GGA-PBE run on Hf₂Zr₂N₃ in R3m, No. 160, -1.5% equibiaxial strain in (101̄0) finished: computed band gap = 0.00 eV
GGA-PBE run on Ni3Pd in Fm-3m, at 7.5 GPa finished: computed band gap = 0.00 eV
GW (G0W0 from PBE) run on BaTiO₃ in Amm2, No. 38 finished: computed band gap = 3.63 eV; vs experimental value: BaTiO3 (tetragonal, P4mm): band gap = 3.3 eV
MS2 run on IrPtNiAl₃ in P4mm, No. 99 finished: computed band gap = 0.00 eV
HSE06@PBE run on orthorhombic tridymite (SiO₂) in C222₁, No. 20, under uniaxial strain of -2% in the [001] direction finished: computed band gap = 7.40 eV; vs experimental value: unstrained SiO2 (phase not stated): band gap = 8.8 eV (approximate value)
HSE06@PBE run on scheelite SrWO₄ in I4₁/a, No. 88, -4.5% equibiaxial strain in (001) finished: computed band gap = 6.37 eV
GGA-PBE run on antifluorite Li₂Se, +1.5% equibiaxial strain in (110) finished: computed band gap = 2.92 eV
GW (G0W0 from PBEsol) run on TiSiO₄ in Cmmm, No. 65 finished: computed band gap = 2.94 eV